MgRh6P4 (space group P-6m2, #187), As on the P site (9-fold site), 1 in 12 by GGA-PBEsol → lattice constant a 7.037 Å, lattice constant c 3.506 Å, mean distance from the doped site to its 9 nearest neighbours 2.507 Å, change in volume per atom 0.918 %
Hf2ZrSe6 (space group P-3m1), Cl substituting for Se (site 2 of 3), 1 in 24 by PBE+D3(BJ) → lattice constant a 3.718 Å, lattice constant c 18.22 Å, mean distance from the doped site to its 3 nearest neighbours 2.677 Å, change in volume per atom -0.473 %
Al2NP (space group P3m1) by GGA-PBE → lattice constant a 3.489 Å, lattice constant c 5.794 Å
GaAlO3 (space group R3c) by GGA-PBE → lattice constant a 4.937 Å, lattice constant c 13.34 Å, density 5.120 g/cm³, mean distance to the nearest neighbour 1.901 Å, mean distance from Ga to its 6 nearest neighbours 2.028 Å